monoclinic CrI$_{3}$ was studied in r2SCAN+U+rVV10, where its high-frequency edge of the phonon DOS equals 257 cm-1, its highest LO phonon frequency at Γ equals 255 cm-1, its DOS-weighted average phonon frequency ω$_{av}$ equals 119 cm-1, its Debye temperature θ$_{D}$ from the average phonon frequency equals 228 K, its largest frequency gap in the phonon band structure equals 82 cm-1 and its ZPE equals 22.1 meV/atom.